Pb3O4 in P42/mbc by r2SCAN+rVV10 → cohesive energy 4.16 eV per atom [measured: cohesive energy 3.3927 eV per atom (tetragonal, 0 K)]
rubidium iron molybdate in P3̄m1, trigonal by r²SCAN → cohesive energy 5.37 eV per atom
lithium metasilicate in Cmc2₁, orthorhombic, structure relaxed at the r²SCAN level by diffusion Monte Carlo → cohesive energy 5.49 eV per atom
skutterudite cobalt triarsenide by r2SCAN+rVV10 → cohesive energy 3.85 eV per atom
chalcopyrite CdGeAs2 in I-42d by r²SCAN → cohesive energy 2.82 eV per atom
AlB2-type NbB2 in P6/mmm by r2SCAN+rVV10 → cohesive energy 7.23 eV per atom [measured: cohesive energy 480.3 kcal/mol (derived from the formation enthalpy)]
rutile-type nickel fluoride by r2SCAN+rVV10 → cohesive energy 4.50 eV per atom [measured: cohesive energy 4.26 eV per atom (heats of formation)]
palladium(II) selenide in P4₂/mbc, tetragonal by r2SCAN+rVV10 → cohesive energy 3.95 eV per atom
cotunnite (lead chloride), based on the r²SCAN-rVV10 crystal structure by diffusion Monte Carlo → cohesive energy 3.37 eV per atom [measured: cohesive energy 797.8 kJ/mol, or 2.756 eV per atom (standard enthalpy of atomisation at 298 K)]
L12 Fe3Pt in Pm-3m by r²SCAN → cohesive energy 5.07 eV per atom
Hg₇InS₆Cl₅ in P1̄, triclinic by r²SCAN → cohesive energy 2.17 eV per atom
CaZn₂N₂ in P3̄m1, trigonal by r²SCAN → cohesive energy 3.46 eV per atom
MgCu2-type ScAl₂ by r²SCAN → cohesive energy 4.27 eV per atom
face-centered cubic silver by r2SCAN+rVV10 → cohesive energy 3.17 eV per atom [measured: cohesive energy 68.3 kcal/mol]
phosphorus pentaselenide in P2₁/c, monoclinic by r2SCAN+rVV10 → cohesive energy 2.97 eV per atom
AsSeI in P21/c by r2SCAN+rVV10 → cohesive energy 2.59 eV per atom